Computed values

Compound, Case, Method, Result
gaseous Mo(OEt), name: ethoxomolybdenum, ωB97X-D3(BJ), interatomic distance d(Mo-O) 1.916 Å
aqueous species Zn(SO4)2(H2O)4²⁻, "octahedral, singlet, ligand bound by 2 sulfuryl O; ligand, in any protonation state: sulfate", ωB97M-V/SMD//B3LYP-D4 with no outer waters, Wiberg bond order from Zn to the ligand's sulfuryl O 0.13; minimum zinc–water Wiberg bond index 0.10; WBI_max(Zn–OH₂) 0.11